Simulation summary

Calculations on Co2AsO3Cl [No. 40] with a study of an altermagnet's splitting in HSE06 (with r2SCAN+U's k-mesh correction) yield a HSE06-calculated average altermagnetic (AM) splitting of opposite-spin bands of 0.035 eV.
Calculations on AgFe2F3 [No. 5] with a test of r2SCAN+U's magnetic order (no splitting calculated) yield a HSE06-calculated average altermagnetic (AM) splitting of opposite-spin bands of 0.000 eV.